Calculated properties

Calculations on an O atom (of a hydroxyl; neighbours Zn at 1.94 Å (which has 4 O), In at 2.06 Å (5 O); H at 0.979 Å; 0.98 Å from the defect) at interstitial H (charge +1; as a hydroxyl; nearest metals Zn at 2.5 Å, Zn at 2.5 Å, Zn at 2.5 Å, In at 2.6 Å and In at 2.7 Å) in amorphous In-Ga-Zn oxide (In:Ga:Zn = 2:1:2) (1 eV broadening, energy scale calibrated to ZnO's measured peak) with r²SCAN with a full core hole (remark: not checked against measurements; a learned potential made the glass; the structure isn't a minimum in HSE06) yield a cross section at the 1st of 3 maxima in the O K-edge NEXAFS spectrum of 1.08 Mb, a X-ray absorption cross-section σ at the 2nd of 3 O K-edge peaks of 0.99 Mb and an O K-edge absorption cross section at the 3rd of 3 peaks of 0.69 Mb.

Calculations on an O atom (neighbours Ga at 1.93 Å (which has 6 O), In at 2.16 Å (5 O), In at 2.19 Å (5 O)) in amorphous InGaZnO4 (a-InGaZnO4) (no defects, quench #4, broadening = 1 eV, energy calibrated to expt. ZnO peak) with r²SCAN with a full core hole (remark: not checked against measurements; a learned potential made the glass) yield a cross section at the 1st of 3 maxima in the O K-edge NEXAFS spectrum of 0.71 Mb, a X-ray absorption cross-section σ at the 2nd of 3 O K-edge peaks of 1.01 Mb and an O K-edge absorption cross section at the 3rd of 3 peaks of 0.94 Mb.

With r²SCAN with half a core hole, we obtain for an O atom (neighbours Ga at 1.91 Å (which has 5 O), Ga at 1.94 Å (5 O), Ga at 1.96 Å (5 O)) in amorphous Ga2O3 (a-Ga2O3) (no defects, quench #4, broadening = 1 eV, energy calibrated to expt. ZnO peak) (remark: not checked against measurements; a learned potential made the glass) a cross section at the 1st of 3 maxima in the O K-edge NEXAFS spectrum of 1.28 Mb, a X-ray absorption cross-section σ at the 2nd of 3 O K-edge peaks of 0.90 Mb and an O K-edge absorption cross section at the 3rd of 3 peaks of 0.81 Mb.

With LAK with a full core hole on r²SCAN geometries, we obtain for an O atom (neighbours Zn at 1.93 Å (which has 4 O), Zn at 1.94 Å (4 O), Zn at 1.97 Å (4 O)) in amorphous In-Zn-O with In:Zn = 1:1 (no defects, quench #1, broadening = 1 eV, energy calibrated to expt. ZnO peak) (remark: not checked against measurements; a learned potential made the glass) a cross section at the 1st of 2 maxima in the O K-edge NEXAFS spectrum of 1.13 Mb and a X-ray absorption cross-section σ at the 2nd of 2 O K-edge peaks of 0.51 Mb.

With r²SCAN with half a core hole, we obtain for an O atom (of a hydroxyl; neighbours Zn at 2.06 Å (which has 4 O), Zn at 2.11 Å (4 O), In at 2.25 Å (6 O); H at 1.001 Å; 1.0 Å from the defect) at interstitial H (charge +1; as a hydroxyl; nearest metals Zn at 2.4 Å, Zn at 2.5 Å, In at 2.5 Å, Zn at 2.5 Å and Ga at 2.6 Å) in a-InGaZnO (In:Ga:Zn = 5:1:6) (spectrum broadened by 1 eV, photon energies calibrated using the experimental ZnO peak) (remark: not checked against measurements; a learned potential made the glass) a cross section at the 1st of 2 maxima in the O K-edge NEXAFS spectrum of 0.83 Mb and a X-ray absorption cross-section σ at the 2nd of 2 O K-edge peaks of 1.39 Mb.

Calculations on an O atom (neighbours Ga at 1.89 Å (which has 4 O), Ga at 2.11 Å (5 O), In at 2.16 Å (5 O), Zn at 2.17 Å (4 O); 1.68 Å from the defect) at an O vacancy (charge +2; the missing O was bonded to 1 In, 1 Ga and 1 Zn; nearest metals Zn at 2.0 Å, Ga at 2.5 Å, In at 2.5 Å, Zn at 3.2 Å and Ga at 3.6 Å) in a-InGaZnO (In:Ga:Zn = 4:2:3) (spectrum broadened by 1 eV, photon energies calibrated using the experimental ZnO peak) with LAK with a full core hole on r²SCAN geometries (remark: not checked against measurements; a learned potential made the glass) yield a cross section at the 1st of 2 maxima in the O K-edge NEXAFS spectrum of 1.52 Mb and a X-ray absorption cross-section σ at the 2nd of 2 O K-edge peaks of 0.78 Mb.

Calculations on an O atom (neighbours Zn at 1.91 Å (which has 3 O), Ga at 1.93 Å (4 O), Zn at 1.99 Å (4 O), Zn at 2.17 Å (4 O); 2.67 Å from the defect) at an O vacancy (charge 0; the missing O was bonded to 1 Ga and 3 Zn; nearest metals Zn at 1.5 Å, Ga at 1.5 Å, Zn at 2.0 Å, Zn at 2.3 Å and Zn at 3.4 Å) in amorphous In-Ga-Zn oxide (In:Ga:Zn = 1:3:6) (1 eV broadening, energy scale calibrated to ZnO's measured peak) with r²SCAN with a full core hole (remark: not checked against measurements; a learned potential made the glass) yield a cross section at the 1st of 4 maxima in the O K-edge NEXAFS spectrum of 0.97 Mb, a X-ray absorption cross-section σ at the 2nd of 4 O K-edge peaks of 0.86 Mb, an O K-edge absorption cross section at the 3rd of 4 peaks of 0.81 Mb and a σ_peak (O K-edge, peak 4 of 4) of 0.64 Mb.

Calculations on an O atom (neighbours In at 2.16 Å (which has 6 O), In at 2.16 Å (6 O), In at 2.22 Å (5 O), In at 2.32 Å (4 O); 3.7 Å from the defect) at an O vacancy (charge 0; the missing O was bonded to 4 In; nearest metals In at 1.7 Å, In at 2.1 Å, In at 2.5 Å, In at 2.6 Å and Ga at 3.8 Å) in amorphous In-Ga oxide (In:Ga = 1:1) (1 eV broadening, energy scale calibrated to ZnO's measured peak) with r²SCAN with half a core hole (remark: not checked against measurements; a learned potential made the glass; includes a lasting rearrangement of the glass) yield a cross section at the 1st of 3 maxima in the O K-edge NEXAFS spectrum of 1.13 Mb, a X-ray absorption cross-section σ at the 2nd of 3 O K-edge peaks of 1.03 Mb and an O K-edge absorption cross section at the 3rd of 3 peaks of 0.61 Mb.

With LAK with a full core hole on r²SCAN geometries, we obtain for an O atom (neighbours Ga at 1.96 Å (which has 5 O), In at 2.07 Å (5 O), In at 2.12 Å (6 O); 3.97 Å from the defect) at an O vacancy (charge 0; the missing O was bonded to 2 Ga and 1 Zn; nearest metals Zn at 1.6 Å, Ga at 1.6 Å, Ga at 1.6 Å, Ga at 3.1 Å and Ga at 3.3 Å) in a-InGaZnO (In:Ga:Zn = 1:2:1) (spectrum broadened by 1 eV, photon energies calibrated using the experimental ZnO peak) (remark: not checked against measurements; a learned potential made the glass) a cross section at the 1st of 4 maxima in the O K-edge NEXAFS spectrum of 0.93 Mb, a X-ray absorption cross-section σ at the 2nd of 4 O K-edge peaks of 0.69 Mb, an O K-edge absorption cross section at the 3rd of 4 peaks of 0.68 Mb and a σ_peak (O K-edge, peak 4 of 4) of 0.36 Mb.

Calculations on an O atom (neighbours Zn at 1.96 Å (which has 4 O), In at 2.07 Å (5 O), In at 2.08 Å (5 O)) in a-InGaZnO (In:Ga:Zn = 1:1:4) (no defects, quench #4, broadening = 1 eV, energy calibrated to expt. ZnO peak) with r²SCAN with half a core hole (remark: not checked against measurements; a learned potential made the glass) yield a cross section at the 1st of 4 maxima in the O K-edge NEXAFS spectrum of 1.11 Mb, a X-ray absorption cross-section σ at the 2nd of 4 O K-edge peaks of 0.68 Mb, an O K-edge absorption cross section at the 3rd of 4 peaks of 0.48 Mb and a σ_peak (O K-edge, peak 4 of 4) of 0.38 Mb.

With r²SCAN with half a core hole, we obtain for an O atom (neighbours In at 2.08 Å (which has 5 O), In at 2.12 Å (6 O), In at 2.14 Å (6 O)) in amorphous In2O3 (a-In2O3) (no defects, quench #2, broadening = 1 eV, energy calibrated to expt. ZnO peak) (remark: not checked against measurements; a learned potential made the glass) a cross section at the 1st of 4 maxima in the O K-edge NEXAFS spectrum of 1.00 Mb, a X-ray absorption cross-section σ at the 2nd of 4 O K-edge peaks of 0.95 Mb, an O K-edge absorption cross section at the 3rd of 4 peaks of 0.73 Mb and a σ_peak (O K-edge, peak 4 of 4) of 0.38 Mb.

With r²SCAN with half a core hole, we obtain for an O atom (neighbours In at 2.16 Å (which has 5 O), In at 2.18 Å (5 O), In at 2.29 Å (6 O), In at 2.32 Å (7 O)) in a-InGaZnO (In:Ga:Zn = 10:1:1) (no defects, quench #2, broadening = 1 eV, energy calibrated to expt. ZnO peak) (remark: not checked against measurements; a learned potential made the glass) a cross section at the 1st of 2 maxima in the O K-edge NEXAFS spectrum of 1.48 Mb and a X-ray absorption cross-section σ at the 2nd of 2 O K-edge peaks of 1.03 Mb.